First-principles data

When BaCa2MgO8Si2 (P-3, #147) (gap: HSE06, wavelength: 193, thickness: 500) is calculated with DFT-r2SCAN, the calculated Kane parameter Ep for the transition across the lowest direct bandgap is 2.62 eV.
When MgZn2Te3 (Cc) (gap: HSE06, wavelength: 365, thickness: 500) is calculated with DFT-r2SCAN, the calculated Kane parameter Ep for the transition across the lowest direct bandgap is 13.16 eV.